Calculated properties

formula; symmetry; system; theory; remark; result
TaNbC2; P4/mmm; -; PBEsol; doubtful; Fermi-surface average of v_F 8.654 10⁵ m/s
CuIn; P-3m1, trigonal; using the AuIn cell parameters; PBE; doubtful; Fermi-surface average of v_F 8.479 10⁵ m/s
TiS2; P-3m1, trigonal; +2.4% biaxial (0001) strain at constant perpendicular cell length; LDA; -; "Fermi-surface average of v_F 3.238 10⁵ m/s; E_strain 11.94 meV atom⁻¹; mean biaxial stress (tension positive) 4.392 GPa"
RuCoMnNi; Pmmm, orthorhombic; -; PBE; -; "Fermi-surface average of v_F 2.610 10⁵ m/s; DOS spin polarization near E_F 36.46 %; highest spin magnetic moment among all atomic sites 2.431 Bohr magnetons"
Ag; Im-3m; -; PBEsol; -; Fermi-surface average of v_F 13.53 10⁵ m/s
BaPtGe; P-6m2; -; WC; doubtful; Fermi-surface average of v_F 3.512 10⁵ m/s
TlGaTe2; R-3m, rhombohedral; -; PBE; doubtful; Fermi-surface average of v_F 6.034 10⁵ m/s
MgSnSb2; R3m, rhombohedral; using the MgSnBi2 cell parameters; LDA; -; Fermi-surface average of v_F 3.351 10⁵ m/s